CaCuLaRh (Amm2)
functional: DFT-r2SCAN
Cu quadrupolar coupling constant C$_Q$ (absolute value): 22.0 MHz
position of the highest-frequency peak in the copper NQR spectrum: 12.5 MHz

Br$_2$Cl$_4$HfK$_2$ (C2/m)
functional: r2SCAN+rVV10
Hf quadrupolar coupling constant C$_Q$ (absolute value): 796 MHz
position of the highest-frequency peak in the hafnium NQR spectrum: 170 MHz
electric field gradient V$_{zz}$ at Br: 12.1 ×10²¹ V/m²
EFG asymmetry (Br): 0.11
Br quadrupolar coupling constant C$_Q$ (absolute value): 90.5 MHz
position of the highest-frequency peak in the bromine NQR spectrum: 45.3 MHz